DFT results

Crystal; Space group; System; Theory; Remark; Result
rhombohedral LaAlO3; R-3c; Mg on Al's site next to N on O's site, charge +4, C1 symmetry, local vibrational mode: the 3rd highest of 4 found about its light atoms, mostly of atoms other than the defect's N and Mg; HSE06 at r²SCAN's lattice; its lab check passed, but had no case like this; harmonic wavenumber 881 cm-1
near-interface V_O–F complex for HfO2/SiO2 on Si(001) in model 2; -; depth 0.0 Å in the Si, upper (001) face against SiO2, interface 1; HISS; "one site in one model; not checked against measurements"; "passivation reaction energy (negative if exothermic) exchanging atoms with F2 molecules (Fermi level at mid-gap of Si) -3.90 eV; passivation reaction energy (negative if exothermic) from HF, releasing 1/2 H2 (Fermi level at mid-gap of Si) -0.86 eV"
one H sitting in an O vacancy of amorphous In-Hf oxide having In:Hf = 5:1; -; q = 0, H–In = 1.88 and 1.98 Å, nearest O at 2.45 Å from H; r²SCAN; a learned potential made the glass; Bader charge of H -0.48 e
splitting of the silicon model compound SiF3-SiH3 at the Si-Si bond by the NH2O⁻ anion in water; -; 3 additional explicit water molecules, 1 M etchant, associative mechanism; PBE0-D3(BJ)/SMD//B3LYP-D4; this method missed its lab check; "Gibbs energy of the reactant complex relative to the separated reactants (25 °C) 40.9 kJ/mol; Gibbs energy of the first intermediate relative to the separated reactants (adduct, 25 °C) -37.0 kJ/mol; Gibbs energy of the second transition state relative to the separated reactants (Si-O forms and H transfer, 25 °C) -13.1 kJ/mol; Gibbs energy of the second intermediate relative to the separated reactants (adduct, 25 °C) -56.3 kJ/mol; Gibbs energy of the third transition state relative to the separated reactants (Si-N breaks, 25 °C) -35.7 kJ/mol; Gibbs energy of the third intermediate relative to the separated reactants (adduct, 25 °C) -74.4 kJ/mol"
In-Ga-Zn oxide (amorphous, 1:2:1 metal atomic ratio); -; "In atom (neighbours O at 2.13, 2.14, 2.14, 2.15, 2.21 and 2.45 Å; nearest metal Zn at 3.02 Å; 3.59 Å from the defect) at an O vacancy (charge +1; the missing O was bonded to 3 Ga; nearest metals Ga at 1.8 Å, Ga at 1.9 Å, Ga at 2.2 Å, Zn at 2.8 Å and Ga at 3.5 Å)"; r²SCAN; "not checked against measurements; a learned potential made the glass; this method's Ga and In couplings were 30 to 70% too small in two measured radicals; the isotropic part lacks core polarization; this form is never the stable one in HSE06"; "isotropic ¹¹⁵In hyperfine coupling 59.8 MHz; principal ¹¹⁵In hyperfine value (smallest in size) 56.9 MHz; principal ¹¹⁵In hyperfine value (middle in size) 57.4 MHz; principal ¹¹⁵In hyperfine value (largest in size) 65.1 MHz"
hydroxylated MgO(111), with 13.1 bridging OH per nm²; -; band of the symmetric N-C stretch of CH3 bonded to N (3 modes per cell) at the reacting site after the step O-H* + Hf(NMe2)4 → O-Hf(NMe2)3* + HNMe2, 0.9 nm² cell; GGA-PBEsol; "such values missed their lab check in r2SCAN+rVV10; the product may have lower forms"; harmonic wavenumber (intensity-weighted mean) 959 cm-1
aqueous conversion of [Al(C2H4NO2)(H2O)4]²⁺ (octahedral, singlet, ligand bound by 1 amine N and 1 carboxyl O) to [Al(C2H5NO2)(OH)(H2O)3]²⁺ (trigonal bipyramidal, singlet, ligand bound by 1 carboxyl O, protonated at amine N); -; "balanced by liquid water; ligand, in any protonation state: glycinate"; LC-ωPBE-D3(BJ)/SMD//B3LYP-D4 with no outer waters; not checked against measurements; standard Gibbs energy change at 25 °C 25.1 kJ/mol
hydroxylated monoclinic HfO2(001) surface (7.6 bridging OH/nm²); -; "Cl atom (bonded to Si, and to Hf of the surface; accepting an H bond from O; one of 2 alike) of intact adsorbed SiCl4, adsorption density 0.95 nm⁻²"; r²SCAN ΔSCF on r²SCAN+rVV10 geometries; its lab check passed, but had no case like this; core-level Cl 2p3/2 binding energy (from the vacuum level of the adsorbate-free surface, calibrated to one measured line) 203.93 eV